{"compound": "IrV2Si", "space_group": "Ama2, orthorhombic", "method": "r2SCAN meta-GGA", "volume [Å³ per atom]": 13}
{"compound": "Ca3Au3Sb4", "space_group": "I-43d", "method": "r2SCAN meta-GGA", "volume [Å³ per atom]": 26}
{"compound": "Ti2In2O5", "space_group": "C2/m, monoclinic", "method": "HSE06 hybrid DFT", "volume [Å³ per atom]": 16}
{"compound": "BiLaSe3", "space_group": "Pnma, orthorhombic", "method": "DFT (PBE)", "volume [Å³ per atom]": 29}